Calculated properties

We ran HSE06 on a (001) slab of orthorhombic Ca3InN3 (Cmcm) (Ca3InN3 termination above Ca3InN3, from the bulk band edges) and found that its electron affinity χ is 3.0 eV. We ran HSE06 on a (110) slab of cubic Ga3AlSb4 (P-43m) (Ga2Sb2 termination above GaAlSb2, from the bulk band edges) and found that its electron affinity χ is 3.9 eV. When a (010) slab of orthorhombic Ba2Ge (Pnma) (Ba2Ge termination above Ba2Ge, from the bulk band edges) is calculated with r2SCAN, the electron affinity χ is 2.0 eV. When a (010) slab of orthorhombic Ni(O2)2F2 (Pca21) (half a layer of O termination above O, F, Ni, O, OF, OF, O, Ni, F, O, 2 O and O, from the bulk band edges) is calculated with r2SCAN+rVV10, the electron affinity χ is 5.6 eV. We ran HSE06 on a (111) slab of half-Heusler ScNiSb (F-43m) (Sb termination above Ni, from the bulk band edges) and found that its electron affinity χ is 4.5 eV. We ran HSE06 on the (010) surface of Bi3GaS6 (Cmc21) (ending in 2 S over S and 3 Bi, from the bulk band edges) and found that its electron affinity χ is 4.5 eV. We ran HSE06 on a (100) slab of orthorhombic Ba2NbWN5 (Cmc21) (Ba2NbWN5 termination above Ba2NbWN5, from the bulk band edges) and found that its electron affinity χ is 1.8 eV. We ran r2SCAN+rVV10 on a (100) slab of monoclinic lithium bisulfate (LiHSO4) (P21/c) (H termination above O and S, from the bulk band edges) and found that its electron affinity χ is 0.5 eV. When a (120) slab of orthorhombic rubidium metavanadate (RbVO3) (Pbcm) (2 O termination above O, from the bulk band edges) is calculated with r2SCAN, the electron affinity χ is 4.0 eV. We ran r2SCAN on a (100) slab of monoclinic Bi3InMo2O12 (C2/c) (O termination above O and Mo, from the bulk band edges) and found that its electron affinity χ is 4.0 eV. We ran r2SCAN on a (10-10) slab of alpha-uranium tetrafluoride oxide (half a layer of F termination above 2 O, from the bulk band edges) and found that its electron affinity χ is 7.5 eV. We ran r2SCAN+rVV10 on the (10-1) surface of BaSrCa2Te4 (P2/m) (ending in BaCaTe2 over Te, from the bulk band edges) and found that its electron affinity χ is 2.6 eV. We ran r2SCAN+U on a (10-2) slab of monoclinic Sr2GaWO6 (P21/c) (half a layer of Ga termination above O, from the bulk band edges) and found that its electron affinity χ is 2.6 eV. We ran r2SCAN+U on a (001) slab of tetragonal cobalt(II) antimonate (CoSb2O6) (P42/mnm) (SbO2 termination above SbO2, from the bulk band edges) and found that its electron affinity χ is 4.8 eV. When a (10-10) slab of trigonal BaMg2P2 (P-3m1) (half a layer of Ba termination above MgP, from the bulk band edges) is calculated with HSE06, the electron affinity χ is 1.4 eV. We ran r2SCAN on the (010) surface of La3InO6 (Cmc21) (ending in 2 O over O and In, from the bulk band edges) and found that its electron affinity χ is 3.0 eV. We ran r2SCAN on the (101) surface of CuZn2GaS4 (I-42m) (ending in half a plane of Cu over S, from the bulk band edges) and found that its electron affinity χ is 3.8 eV. We ran r2SCAN+U on a (010) slab of orthorhombic InWO4 (Cmmm) (O termination above InWO2, from the bulk band edges) and found that its electron affinity χ is 4.1 eV. We ran HSE06 on the (110) surface of Hg2SnSe4 (I-4) (ending in half a plane of Se over Hg, from the bulk band edges) and found that its electron affinity χ is 5.0 eV. We ran HSE06 on a (100) slab of cubic bismuth platinate (Bi2Pt2O7) (Fd-3m) (half a layer of Bi2Pt2 termination above O, from the bulk band edges) and found that its electron affinity χ is 3.0 eV. We ran r2SCAN+rVV10 on a (001) slab of tetragonal silicon ditelluride (SiTe2) (I-42d) (2 Te termination above Si, from the bulk band edges) and found that its electron affinity χ is 4.3 eV. We ran HSE06 on a (001) slab of chalcostibite copper antimony disulphide (Sb termination above S, from the bulk band edges) and found that its electron affinity χ is 3.3 eV. In the lab, CuSbS2 (Pnma) shows an electron affinity of 3.43 eV (XPS). We ran r2SCAN+U on a (10-14) slab of spherocobaltite (cobaltous carbonate) (O termination above CoCO, from the bulk band edges) and found that its electron affinity χ is 3.6 eV. We ran r2SCAN on a (011) slab of zinc orthosilicate phase IV (SiO termination above O, from the bulk band edges) and found that its electron affinity χ is 4.1 eV.